Calculated properties

At the HSE06-D3(BJ)//r²SCAN+rVV10 with a ωB97M-V cluster correction level, the reaction O-AlMe(OH)* + H2O → O-Al(OH)2* + CH4 (co-reactant's ligand exchange; following O-H* + AlMe3 → O-AlMe2* + CH4 and then O-AlMe2* + H2O → O-AlMe(OH)* + CH4; the grafted Al is bonded to one O and one OH of the surface) on hydroxylated α-cristobalite SiO2(101) (single silanols, 4.9 OH/nm²) (1.63 nm² surface cell) (remark: not checked against measurements; includes a rearrangement of the surface) shows an adsorption energy before reaction (negative if bound) of -1.05 eV.
At the r²SCAN+rVV10 level, the reaction N-H* + MnCp2 → N-Mn(C5H5)* + CpH (first ligand exchange) on β-Si3N4(0001) substrate with reactive-site densities of 6.0 NH2/nm² and 6.0 NH/nm² (surface cell area 1.50 nm²) (remark: not checked against measurements; a bond of the adsorbed molecule has already changed) shows an adsorption energy before reaction (negative if bound) of -0.86 eV.
At the RPBE//r²SCAN+rVV10 level, the etch step (*Ge)SiBr3 + H2O(g) → *GeH + SiBr3(OH)(g) (H2O breaking the last Si-Ge back bond) on (111) surface of germanium with every outermost atom terminated by a single hydrogen atom (1.25 nm² supercell) (remark: not checked against measurements) shows an adsorption energy before reaction (negative if bound) of 0.07 eV, a reaction energy (from the separated reactants to the separated products) of -0.86 eV, a reaction energy (from the separated reactants to the adsorbed products, before desorption) of -0.71 eV and a desorption energy of the gaseous product of -0.15 eV.